Calculated properties

r2SCAN run on Si (Fd-3m), in tension along [221], other stresses relaxed (remark: on a k-mesh that may miss the band edges) finished: calculated E_gap (tensile strain = 12.5%) = 0.00 eV, calculated E_gap (tensile strain = 15%) = 0.00 eV, calculated E_gap (tensile strain = 17.5%) = 0.00 eV, calculated E_gap (tensile strain = 20%) = 0.00 eV, calculated E_gap (tensile strain = 22.5%) = 0.00 eV, calculated E_gap (tensile strain = 25%) = 0.00 eV
HSE06 on r2SCAN geometries run on GaAs (F-43m), under a constant hydrostatic pressure of 8 GPa, in tension along [111], other stresses relaxed, stress and strain counted from the hydrostatic state (remark: on a coarse k-mesh that may miss the band edges) finished: energy gap Eg at the strain of maximum r2SCAN stress = 0.00 eV
HSE06 run on Σ5 (310)[001] symmetric tilt grain boundary in diamond-cubic Ge (remark: from thin grains and few k-points, so it can be tenths of an eV off) finished: calculated energy gap = 1.38 eV, highest occupied level minus bulk valence band maximum = -0.33 eV, lowest unoccupied level minus the bulk CBM = 0.34 eV
HSE06 run on (-113) twin grain boundary in monoclinic HfO2 (remark: from thin grains and few k-points, so it can be tenths of an eV off; may depend on the cell's size) finished: calculated energy gap = 5.57 eV, highest occupied level minus bulk valence band maximum = 0.24 eV, lowest unoccupied level minus the bulk CBM = 0.13 eV
r2SCAN run on AlN (P63mc), cleavage through a sheet of interstitial He in the (10-10) plane, WZ phase, He coverage of the plane 1.62 nm⁻² = 1 per 4 primitive surface cells, cell charge q = 0, interlayer distance at the cut 1.79 Å, both surfaces Al–N terminated (remark: on a k-mesh that may miss the band edges) finished: calculated bandgap at a rigid opening displacement of 0.25 Å = 4.65 eV, calculated bandgap at a rigid opening displacement of 0.45 Å = 4.36 eV, calculated bandgap at a rigid opening displacement of 0.65 Å = 3.99 eV, calculated bandgap at a rigid opening displacement of 0.9 Å = 3.45 eV, calculated bandgap at a rigid opening displacement of 1.4 Å = 2.47 eV, calculated bandgap at a rigid opening displacement of 2.2 Å = 1.77 eV
PBEsol run on Σ13 (320)[001] symmetric tilt grain boundary in diamond-cubic C (remark: from thin grains and few k-points, so it can be tenths of an eV off) finished: calculated energy gap = 3.47 eV
r2SCAN run on GaN (P63mc), ordered alloy with Sc on 1 of 2 Ga sites, wurtzite, charge-neutral GaScN2 cell, space group P3m1, Sc occupying entire (0001) planes, (10-10)[-12-10] shear with all other stress components relaxed (remark: on a k-mesh that may miss the band edges) finished: calculated energy gap between the highest occupied and lowest unoccupied states at 0% shear strain (vanishing if the guest species supplies carriers) = 2.61 eV, calculated energy gap between the highest occupied and lowest unoccupied states at 1.4% shear strain (vanishing if the guest species supplies carriers) = 2.58 eV, calculated energy gap between the highest occupied and lowest unoccupied states at 3.5% shear strain (vanishing if the guest species supplies carriers) = 2.54 eV, calculated energy gap between the highest occupied and lowest unoccupied states at 7% shear strain (vanishing if the guest species supplies carriers) = 2.45 eV, calculated energy gap between the highest occupied and lowest unoccupied states at 10.5% shear strain (vanishing if the guest species supplies carriers) = 2.31 eV, calculated energy gap between the highest occupied and lowest unoccupied states at 14% shear strain (vanishing if the guest species supplies carriers) = 2.16 eV